Calculated properties

Calculations on a crystalline ZrAlC2/amorphous Al2O3 gate stack, interfacial oxygen 7 nm⁻² with r²SCAN with HSE06 band edges (remark: a learned potential made the glass; doubtful) yield a ΦBp of 3.482 eV.
Calculations on hexagonal AlN (11-20) with an orthorhombic Pd3S (001) overlayer with r²SCAN+rVV10 with HSE06 band edges (remark: this method failed a lab check: a barrier's change between two metals on one substrate) yield a ΦBn of 3.42 eV and a ΦBp of 2.23 eV.
Calculations on cubic Gd3Ga5O12 (110) with a cubic PbSe (110) overlayer with r²SCAN+rVV10 with HSE06 band edges (remark: 4f levels left out) yield a VBO (PbSe relative to Gd3Ga5O12) of 2.87 eV.
Calculations on Pd3P on 4H-SiC(0001) with r2SCAN yield an interfacial energy of 1.06 J/m2.
Calculations on Sr5Si3 on a Si (110) substrate, with Se segregated at the interface with r²SCAN with HSE06 band edges (remark: this method failed its lab check) yield a ΦBn of 0.57 eV and a ΦBp of 0.55 eV.
Calculations on IrSn on GaN(0001) with r²SCAN with HSE06 band edges (remark: this method failed its lab check) yield a ΦBn of 0.97 eV and a ΦBp of 2.18 eV.
With r²SCAN+rVV10 with HSE06 band edges, we obtain for the HfN (100)–single-layer BiOCl interface (remark: this method failed a lab check: a barrier's change between two contacts, against spectra) a ΦBp of 4.343 eV.
Calculations on hexagonal WS2 (0001) with a hexagonal TaSi2 (0001) overlayer with r²SCAN+rVV10 with HSE06 band edges (remark: this method failed a lab check: a barrier's change between two metals on one substrate) yield a ΦBn of 0.49 eV and a ΦBp of 1.01 eV.
Calculations on Immm LiC(011) on P213 RuGe(100) with r²SCAN+rVV10 with HSE06 band edges yield a VBO (LiC relative to RuGe) of -2.96 eV and a CBO (LiC relative to RuGe) of 1.14 eV.
Calculations on NiSi2 on a Si (111) substrate, with Li segregated at the interface with r²SCAN with HSE06 band edges (remark: this method failed its lab check) yield a ΦBn of 0.14 eV and a ΦBp of 0.98 eV.
With r²SCAN+rVV10 with HSE06 band edges, we obtain for 1L-HfS2/1L-ZrNCl a CBO (HfS2 relative to ZrNCl) of -0.367 eV.
With r2SCAN, we obtain for nitrogen replacing silicon at the interface between CoSi2(001) and Si(001), with half a layer of cobalt (1.69×10¹⁴/cm²) (remark: another sort of site lies lower; the contact is strongly strained; a lone dopant may differ; an idealized interface; this method failed its lab check) an interfacial segregation energy (Si bulk reference) of -0.95 eV, an interface segregation energy with respect to a bulk-like site in CoSi2 of -2.99 eV and a site energy inside CoSi2 with respect to that inside Si of 2.04 eV.